Simulation summary

At the r2SCAN level, intermetallic Mn<sub>2</sub>Fe<sub>3</sub>Al<sub>3</sub> (Immm, #71) shows a log moment slope with log volume of 0.84 and a hydrostatic bulk modulus of 117 GPa. At the r²SCAN+rVV10 level, Si<sub>2</sub>O<sub>3</sub>(OH)<sub>2</sub> (C2, #5) shows an energy above hull of 33 meV/atom, a cohesive energy of 5.53 eV/atom and a density of 2.10 g/cm³. Measurements on Si2O3(OH)2 (monoclinic, P2/c) find a density of 2060 kg/m³, or 2.06 g/cm³. According to r2SCAN, Li<sub>4</sub>PN<sub>3</sub> (Cc, #9) has a mean Bader basin volume (Li) of 3.2 Å³, a mean Bader basin volume (P) of 6.3 Å³ and a mean Bader basin volume (N) of 20.5 Å³. According to r2SCAN, Mg3RhIn3Ge2 (P-62m) has a width of hyperbolic range of 0.00 eV and a mean interband ε2 from 800 to 2500 nm of 21.